ωB97M-V/SMD//B3LYP-D4 predicts that the third transition state in the aqueous cleavage of the Si-N bond of SiF2-NH in the ring SiF2NH(SiH2NH) (a cluster model of silicon nitride) by water (helped by H3PO4) (3 further explicit waters, etchant at 1 mol/L, associative path; at this point: Si-O forms) has a Wiberg bond index of the Si–N bond to the leaving group of 0.75, an IAO charge on the central Si atom of 1.89 e, a charge of the departing N atom in the intrinsic atomic orbital basis of -1.18 e and a Wiberg index for the partially formed Si-O bond of 0.10. r²SCAN+rVV10 gives a Si DB with 3 O back-bonds near a nitrided SiO2/Si0.75Ge0.25(110) interface (Si0.75Ge0.25 strained to Si) (6.1 Å into the amorphous SiO2 from interface 1, total charge 0, reaction: Si• + HF → Si-F + H) (remark: one path at one site in one model; the released atom ends up bonded, not free; not checked against measurements) a back-reaction barrier, E_b,rev of 2.60 eV. CCSD(T)//ωB97X-D3(BJ) predicts that the gas-phase dissociative electron attachment e⁻ + GaMe2(iBu) → GaMe(iBu) + CH3⁻ (remark: not checked against measurements) has a thermochemical reaction threshold ΔE(0 K) of 3.21 eV. r²SCAN predicts that W on Zr's site in ZrSi2 (Cmcm) has a QTAIM atomic charge q(W) of 0.38 e, an atomic magnetic moment of tungsten of 0 μ_B, a relaxation volume of -8.9 Å^3 and a closest W-Si contact of 2.66 Å. PBE0-D3(BJ)/SMD//B3LYP-D4 gives the Ge–O cleavage reaction GeF3–OSi(OH)3 + H2O2 in water (germanium silicate cluster model, O–O bond unbroken) (plus 3 explicit H2O, etchant conc. 1 M, proceeding associatively) (remark: this method missed its lab check; no saddle was found, so a constrained structure stands in for it) a ΔG‡(TS1) vs. separated reactants (Ge–O formation, 25 °C) of 14.6 kJ/mol. RPBE//rev-vdW-DF2 predicts that CH3C-covered Al-terminated NiAl(100) (A = 1.0 nm²) (remark: not checked against measurements) has a mean reaction energy per adsorbate for forming the adlayer from CH4(g) and H2(g), at 1.0 nm⁻² of 1.87 eV, a mean reaction energy per adsorbate for forming the adlayer from CH4(g) and H2(g), at 2.0 nm⁻² of 1.90 eV, a mean reaction energy per adsorbate for forming the adlayer from CH4(g) and H2(g), at 3.0 nm⁻² of 2.06 eV, a mean reaction energy per adsorbate for forming the adlayer from CH4(g) and H2(g), at 4.0 nm⁻² of 2.29 eV, a mean reaction energy per adsorbate for forming the adlayer from CH4(g) and H2(g), at 5.0 nm⁻² of 2.45 eV and a mean reaction energy per adsorbate for forming the adlayer from CH4(g) and H2(g), at 6.0 nm⁻² of 2.59 eV. harmonic transition-state theory on RPBE//rev-vdW-DF2 predicts that the elementary step HCOOH* ⟶ COOH* + H* on a Ru(10-15) surface precovered with 2,3-dimethylbutadiene at 1.2 nm⁻² (1.69 nm² cell, dmbd: 2,3-dimethylbutadiene) (remark: any barrier to entering the layer is left out) has a log10 of the reactive sticking coefficient at 300 °C, neglecting site blocking by the layer of -3.0. r²SCAN gives Ag3Sn (Pmmn, #59) (D0a, b < c < a, uniaxial tension along [001], other stresses relaxed) an E (small strain) of 65 GPa.